Task: estimate the PBE+D3(BJ) result for the (112̄0) surface of ordered AlP₀.₅As₀.₅ (R3m) (3.9 Å film).
Answer: calculated band gap 2.20 eV

Q: What does HSE06@PBE give for ordered GeS₀.₂₅Se₀.₂₅Te₀.₅ (Pm)?
A: The calculated band gap is 0.33 eV.

Q: What does HSE06@PBE give for ordered Mg₀.₆₂₅Zn₀.₃₇₅Se₀.₇₅Te₀.₂₅ (P1)?
A: The calculated band gap is 2.59 eV.

Task: estimate the GGA-PBEsol result for RhPt3 (Pm-3m).
Answer: calculated band gap 0.00 eV

Task: estimate the GGA-PBE result for the (11-20) surface of Ga4AlSb5 (R3m) (6.5 Å film).
Answer: calculated band gap 0.00 eV
In experiments on Al0.2Ga0.8Sb (alloy, F-43m), the band gap is 0.94 eV (300 K, cast ingot, p-type 8.6e17 to 2.8e18 cm-3, optical).

Task: estimate the DFT-LDA result for ordered AlAs₀.₅Sb₀.₅ (P4̄m2).
Answer: calculated band gap 0.61 eV

Task: estimate the r2SCAN meta-GGA result for the (110) surface of Hg₂K (Imma) (10.8 Å film).
Answer: calculated band gap 0.00 eV
Experimentally, bulk Hg2K (Imma) has a band gap of 0 eV (a metal, no gap).

Task: estimate the HSE06 hybrid DFT result for ScInAlN3 (Cc).
Answer: calculated band gap 3.39 eV

Q: What does HSE03 give for a 2D form of dithallium oxide (Tl₂O) (R3̄m) (3 layers)?
A: The calculated band gap is 1.11 eV.

Task: estimate the HSE06@PBE result for ordered Sn₀.₅Ge₀.₅Se (Pmc2₁).
Answer: calculated band gap 1.08 eV

Task: estimate the DFT-LDA result for a 2D form of HfSSe (P3m1) (3 layers).
Answer: calculated band gap 0.30 eV

Task: estimate the GGA-PBE result for the (100) surface of Al₆In (C2/m) (14.2 Å film).
Answer: calculated band gap 0.00 eV

Task: estimate the PBE+D3(BJ) result for Bi₂MnSe₂Te₂ (R3̄m).
Answer: calculated band gap 0.44 eV

Q: What does HSE06+D3(BJ)-ATM give for the (010) surface of ordered Mg₀.₄Zn₀.₆Te (R3m) (6.6 Å film)?
A: The calculated band gap is 2.72 eV.

Q: What does revPBE give for ordered Hf₀.₅Zr₀.₅SiO₄ (I4̄m2)?
A: The calculated band gap is 4.87 eV.

Q: What does GGA-PBEsol give for a sheet of Pt4SSe7 (Pm) (2 layers)?
A: The calculated band gap is 0.24 eV.